Formula & Symmetry & Functional & Remark & Magnetic moment [μB/atom] \\
\hline
HgAu$_{4}$Ge$_{2}$S$_{7}$ & Cc, No. 9 & r2SCAN & - & 0.0 \\
KTlSnSe$_{5}$ & I4/mcm, No. 140 & r2SCAN+rVV10 & - & 0.0 \\
VS$_{2}$ & R3m, No. 160 & r2SCAN+rVV10 & the magnetic order is undecided & 0.3 \\
Lu2MgSe4 & Fd-3m & r2SCAN & - & 0.0 \\
Sn$_{6}$SiO$_{8}$ & P2$_{1}$, No. 4 & r2SCAN & - & 0.0 \\
Pd$_{8}$ZnSb$_{2}$ & R-3c, No. 167 & r2SCAN & - & 0.0 \\
spinel ZnIn2O4 & Fd-3m & HSEsol & - & 0.0 \\
monoclinic FePO$_{4}$ & - & r2SCAN+U & - & 0.0 \\
Ba$_{4}$Pt$_{3}$O$_{9}$ & P1, No. 1 & r2SCAN+rVV10 & - & 0.0 \\
NdThPd6 & P4/mmm & r2SCAN & 4f moments left out & 0.0 \\
BaSrTi$_{2}$O$_{6}$ & P4/mmm, No. 123 & r2SCAN+rVV10 & - & 0.0 \\
NiAs-type NbS & - & r2SCAN & - & 0.0 \\
perovskite YGaO3 & Pnma & HSE06 & - & 0.0 \\
Y$_{5}$ScN$_{6}$ & C2/m, No. 12 & r2SCAN+rVV10 & - & 0.0 \\
RbCaH$_{3}$ & Pm-3m, No. 221 & r2SCAN & - & 0.0 \\
SrO$_{2}$ & Immm, No. 71 & r2SCAN & - & 0.0 \\
CsCl-type CdO & - & r2SCAN & - & 0.0 \\
Sr$_{6}$ScGa(BO$_{3}$)$_{6}$ & R-3, No. 148 & r2SCAN & - & 0.0 \\
Fe3Pd13 & Amm2 & r2SCAN & - & 0.9 \\
Ti2ZnB2 & Cmmm & PBEsol & - & 0.0 \\
Ag$_{18}$RuN$_{6}$Se$_{5}$O$_{18}$ & P3, No. 143 & r2SCAN & - & 0.0 \\
CaGeI$_{4}$ & C2/m, No. 12 & HSE06+D3 & - & 0.0 \\
Ga$_{2}$O$_{3}$ & Cc, No. 9 & r2SCAN+rVV10 & - & 0.0 \\
In24Al7SbN32 & P1 & HSEsol & - & 0.0 \\
Y$_{3}$Se$_{2}$ & Pnma, No. 62 & r2SCAN & - & 0.0 \\
Ca$_{3}$Ga$_{2}$Si$_{2}$ & Immm, No. 71 & r2SCAN & - & 0.0 \\
SnSO4 & P-1 & r2SCAN+rVV10 & - & 0.0 \\
Ba$_{3}$Bi$_{2}$RuO$_{9}$ & P-1, No. 2 & r2SCAN & - & 0.0 \\
Ca$_{16}$CN$_{8}$F$_{7}$ & P-1, No. 2 & HSE06 & - & 0.0 \\
La3Si & Pnma & PBEsol & - & 0.0 \\
Nb36Ga17SiC18 & P-6m2 & r2SCAN & - & 0.0 \\
Cu$_{3}$PSe$_{4}$ & P-43m, No. 215 & r2SCAN & - & 0.0 \\